First-principles data

Within r²SCAN, Ba2HfTiO6 (Fm-3m) is found to have a density of 7.29 g/cm³, an energy above competing phases of 5 meV/atom and a cohesive energy of 6.74 eV/atom.
the magnesium sulfide (100) (Fm-3m)/AlInN2 (010) (Pmc21) [wurtzite (10-10)] heterojunction was studied in r²SCAN+rVV10 with HSE06 band edges, where its valence offset (film less substrate) equals 0.0607 eV and its conduction offset (film less substrate) equals 1.38 eV.
Within r²SCAN+rVV10, R-3m Bi(01-12) on Pnma TlF3(010) is found to have a shortest distance across of 2.56 Å and an interface dipole of -3.24 eV.
Within r²SCAN with HSE06 band edges, an erbium arsenide contact on gallium phosphide (001) (remark: this method failed a lab check: a barrier's change between two contacts on one III–V crystal; this method failed a lab check: a barrier's change between two nitrides or other such compounds on Si or Ge; 4f levels left out) is found to have an electron barrier of 1.05 eV and a hole barrier of 1.18 eV.
an iridium (111) (Fm-3m)/CaGe2O5 (010) (P-1) Schottky contact was studied in r²SCAN+rVV10 with HSE06 band edges (remark: this method failed a lab check: a barrier's change between two metals on one substrate), where its electron barrier equals 0.784 eV and its hole barrier equals 3.89 eV.
barium fluoride (111) (Fm-3m) on a tellurium dioxide (110) (P41212) substrate was studied in r²SCAN+rVV10, where its work of separation equals 0.308 J/m², its shortest distance across equals 2.51 Å and its interface dipole equals -0.172 eV.
a Ta2GaC (0001) (P63/mmc)/magnesium fluoride (101) (P42/mnm) Schottky contact was studied in r²SCAN+rVV10 with HSE06 band edges (remark: this method failed a lab check: a barrier's change between two metals on one substrate), where its electron barrier equals 3.09 eV and its hole barrier equals 6.54 eV.
indium nitride (11-20) (P63mc) on a Ga2AsP (100) (P-4m2) [zincblende (110)] substrate was studied in r²SCAN+rVV10, where its work of separation equals 1.30 J/m², its shortest distance across equals 1.77 Å and its interface dipole equals -0.434 eV.
tetragonal Tl7Ca2Cd12Te9F17 (P-4m2) was studied in r²SCAN, where its volume equals 24.0 Å³/atom.
sodium chloride (100) (Fm-3m) on a scandium nitride (100) (Fm-3m) substrate was studied in r²SCAN+rVV10, where its work of separation equals 0.327 J/m², its shortest distance across equals 2.73 Å and its interface dipole equals -0.499 eV.
Fm-3m KCl(100) on P42/nmc HgI2(001), fit 2 was studied in r²SCAN+rVV10, where its work of separation equals 0.147 J/m², its shortest distance across equals 3.58 Å and its interface dipole equals -0.0647 eV.
lanthanum oxychloride (001) (P4/nmm) on a cesium lead bromide (010) (Pnma) substrate was studied in r²SCAN+rVV10, where its work of separation equals 0.359 J/m², its shortest distance across equals 2.90 Å and its interface dipole equals 0.113 eV.
calcium titanate (001) (Pnma) on a strontium metaniobate (010) (P21/c) substrate was studied in r²SCAN+rVV10, where its work of separation equals 1.78 J/m², its shortest distance across equals 1.95 Å and its interface dipole equals -0.262 eV.
a zirconium disilicide (021) (Cmcm)/zinc sulfide (110) (F-43m) Schottky contact was studied in r²SCAN+rVV10 with HSE06 band edges (remark: this method failed a lab check: a barrier's change between two metals on one substrate), where its electron barrier equals 0.833 eV and its hole barrier equals 2.57 eV.
the CsCuO (110) (Cmcm)/beryllium selenide (110) (F-43m) heterojunction was studied in r²SCAN+rVV10 with HSE06 band edges, where its valence offset (film less substrate) equals 2.55 eV and its conduction offset (film less substrate) equals 1.40 eV.
Within r²SCAN, KTaO3 (R-3) is found to have a net moment of 0.00 μB/atom.
Within r²SCAN, rhombohedral LaBN2 (R-3c) is found to have a bulk modulus of 144 GPa.
Within r²SCAN+rVV10 with HSE06 band edges, a TiIr3 (110) (Pm-3m)/calcium zirconate (100) (Pnma) Schottky contact (remark: this method failed a lab check: a barrier's change between two metals on one substrate) is found to have an electron barrier of 2.10 eV and a hole barrier of 3.53 eV.
a gadolinium monosilicide contact on gallium phosphide (110) was studied in r²SCAN with HSE06 band edges (remark: this method failed a lab check: a barrier's change between two contacts on one III–V crystal; this method failed a lab check: a barrier's change between two nitrides or other such compounds on Si or Ge; 4f levels left out), where its electron barrier equals 1.56 eV and its hole barrier equals 0.674 eV.
Within r²SCAN+rVV10, zirconium diboride (10-11) (P6/mmm) on a lithium antimonide (111) (Fm-3m) substrate is found to have a shortest distance across of 2.14 Å and an interface dipole of 1.25 eV.
Within r²SCAN+rVV10, nickel (111) (Fm-3m) on a magnesium bromide (0001) (P-3m1) substrate (remark: this method failed a lab check: work of separation) is found to have a work of separation of 0.332 J/m².
Within a dielectric-dependent hybrid + spin-orbit coupling, the PbTi0.75Zr0.25O3/NaSb0.5Ta0.5O3 heterojunction on a (001) Ba0.5Pb0.5TiO3 substrate is found to have a hole barrier from the first layer into the second of 1.51 eV, a calculated first layer's gap of 2.49 eV and a calculated second layer's gap of 4.85 eV.
Fm-3m SrF2(110) on R3c BiFeO3(11-20) was studied in r²SCAN+rVV10, where its work of separation equals 0.938 J/m², its shortest distance across equals 2.31 Å and its interface dipole equals -1.18 eV.
Within r²SCAN+rVV10, zinc sulfide (110) (F-43m) on a copper zinc germanium sulfide (001) (I-42m) substrate, lattice match 3 is found to have a work of separation of 0.462 J/m², a shortest distance across of 2.23 Å and an interface dipole of -0.0687 eV.